According to SevenNet-0 (machine-learned potential), Pb substituting for Sb in Ag2SnSbTe4 (P2/m) (1 in 4) has a substitution energy of -0.56 eV.
At the r²SCAN+SOC level, barium incorporated on the strontium sublattice in SrPdSn3 (I4mm, #107) (1 in 5) (remark: doubtful: it includes the strain energy of another functional's geometry) shows a substitution energy of -0.40 eV.
According to DFT-LDA, tellurium incorporated on the sulfur sublattice (next to 2 Mo and 1 Ta) in Ta2NbMoS8 (Pmm2, #25) (1 in 16) (remark: doubtful: it includes the strain energy of another functional's geometry) has a substitution energy of 1.15 eV.
According to GGA-PBEsol, magnesium incorporated on the indium sublattice (8-fold site) in La3Zn8In3 (C2/m, #12) (1 in 6) has a substitution energy of 0.21 eV.
At the r²SCAN+rVV10 level, rhodium incorporated on the magnesium sublattice in wurtzite MgSe (1 in 24) (remark: doubtful: it includes the strain energy of another functional's geometry) shows a substitution energy of 4.06 eV.
At the HSE level, sulfur incorporated on the selenium sublattice (site 2 of 3) in HgZn5Se3Te3 (P3m1, #156) (1 in 12) shows a substitution energy of 0.04 eV.
According to PET-OMat-S (machine-learned potential), C substituting for N (site 2 of 5) in CsSrN9 (C2/c) (1 in 36) has a substitution energy of 2.36 eV.
At the MACE-MPA-0 (machine-learned potential) level, gold incorporated on the silver sublattice in Y4Ag (I4/m, #87) (1 in 5) shows a substitution energy of -1.08 eV.
At the GGA-PBEsol level, Re substituting for Ta in TaCo2 (Fd-3m) (1 in 8) shows a substitution energy of 0.59 eV.
According to r²SCAN, copper incorporated on the magnesium sublattice in BaCaMg (I4mm, #107) (1 in 9) has a substitution energy of 0.44 eV.
At the r²SCAN+D3(BJ)-ATM+SOC level, scandium incorporated on the bismuth sublattice (6-fold site) in laitakarite (Bi4Se3) (R-3m, #166) (1 in 16) shows a substitution energy of -3.61 eV.
At the PET-OMat-S+D3(BJ) (machine-learned potential) level, germanium incorporated on the nitrogen sublattice in SiC2N4 (Pn-3m, #224) (1 in 16) shows a substitution energy of 5.20 eV.
At the r²SCAN level, aluminum incorporated on the palladium sublattice (site 3 of 3) in vysotskite (PdS) (1 in 16) shows a substitution energy of -0.94 eV.
At the SevenNet-0 (machine-learned potential) level, magnesium incorporated on the tin sublattice in ordered chalcopyrite ZnSnP2 (1 in 10) shows a substitution energy of 0.24 eV.
According to GGA-PBEsol, zinc incorporated on the platinum sublattice (site 5 of 7) in Pt7Ag5 (Cm, #8) (1 in 21) has a substitution energy of -0.94 eV.
At the r²SCAN+SOC level, molybdenum incorporated on the tantalum sublattice in TaNb5C3 (R3, #146) (1 in 4) (remark: doubtful: it includes the strain energy of another functional's geometry) shows a substitution energy of 0.90 eV.
According to GGA-PBEsol, gallium incorporated on the aluminum sublattice in Hf4NiAl (I422, #97) (1 in 4) has a substitution energy of -0.58 eV.
At the r²SCAN+SOC level, gallium incorporated on the aluminum sublattice in Pd3Al (P4/mbm, #127) (1 in 8) (remark: doubtful: it includes the strain energy of another functional's geometry) shows a substitution energy of 0.58 eV.
According to r²SCAN, gallium incorporated on the titanium sublattice in a sheet of ordered Hf0.5Ti0.5S0.5Se1.5 (1 in 6) has a substitution energy of 3.17 eV.
According to r²SCAN, Sn substituting for Bi in Ga4As3Bi (P-43m) (1 in 4) (remark: doubtful) has a substitution energy of 0.37 eV.
According to AM05, Sr substituting for Y in M'-YTaO4 (P2/c) (1 in 4) (remark: doubtful: it includes the strain energy of another functional's geometry) has a substitution energy of 4.31 eV.
At the r²SCAN level, sulfur incorporated on the nitrogen sublattice in Hf4BN2 (Cmcm, #63) (1 in 12) (remark: doubtful: two programs disagree under PBEsol) shows a substitution energy of 1.87 eV.
At the HSE level, tungsten incorporated on the niobium sublattice in Nb2Pd9Bi (P4/mmm, #123) (1 in 4) shows a substitution energy of 2.35 eV.
At the r²SCAN level, Er substituting for In in InN (F-43m) (1 in 16) (remark: doubtful: it includes the strain energy of another functional's geometry) shows a substitution energy of -2.44 eV.
At the HSE level, strontium incorporated on the lanthanum sublattice (next to 3 As, 2 Bi and 1 Sb) in La4As2SbBi (P2/m, #10) (1 in 16) (remark: doubtful: it includes the strain energy of another functional's geometry) shows a substitution energy of 1.39 eV.
According to PET-MAD-S 1.6 (machine-learned potential), gallium incorporated on the magnesium sublattice in Mg2La3Au3Sn (Amm2, #38) (1 in 8) has a substitution energy of -0.15 eV.
According to SevenNet-0 (machine-learned potential), Mg substituting for In in Y3IrPdAgIn3 (P3) (1 in 9) has a substitution energy of 0.19 eV.
At the GGA-PBEsol level, Ti substituting for Zr in Sc3ZrSn2N2 (P3m1) (1 in 4) shows a substitution energy of 0.32 eV.
According to GAM, platinum incorporated on the copper sublattice in Sc4AgCu (P4/mmm, #123) (1 in 4) (remark: doubtful: it includes the strain energy of another functional's geometry) has a substitution energy of -1.62 eV.
At the r²SCAN level, cobalt incorporated on the copper sublattice (site 1 of 2) in enargite-type Cu3SbS4 (1 in 12) shows a substitution energy of 0.47 eV.
At the GAM level, In substituting for Al (site 1 of 2) in Co2NiCuAl4 (Amm2) (1 in 16) shows a substitution energy of 1.44 eV.
According to GGA-PBEsol, carbon incorporated on the nitrogen sublattice in Zr6N (C2/m, #12) (1 in 4) has a substitution energy of 2.42 eV.